Computed values

We ran HSE06-D3(BJ)//r²SCAN+rVV10 with a ωB97M-V cluster correction on the reaction O-AlMe2* + iPrOH → O-AlMe(OiPr)* + CH4 (co-reactant's ligand exchange; following O-H* + AlMe3 → O-AlMe2* + CH4; the grafted Al is bonded to one O and one OH of the surface) on α-cristobalite SiO₂(101) surface with 4.9 single silanol groups/nm² (1.63 nm² supercell) (remark: not checked against measurements) and found that its E(pre-reaction complex) − E(surface) − E(gas-phase reactant) is -1.06 eV, its net energy change from isolated reactants to isolated products is -1.10 eV, its energy change on going from infinitely separated reactants to surface-bound products, before any desorb is -1.39 eV and its energy cost of releasing the product molecule from the surface into the gas phase is 0.29 eV.
We ran r²SCAN+rVV10 on the etch step (*Ge)3GeBr + HCl(g) → (*Ge)2GeBrCl + *GeH (HCl breaking the Ge-Ge back bond) on Ge(111) with one H on each top Ge atom (1.25 nm² surface cell) (remark: not checked against measurements) and found that its E_ads of the reactant prior to reaction (more negative = stronger binding) is -0.22 eV and its E(product) − E(separated reactants) is 0.56 eV.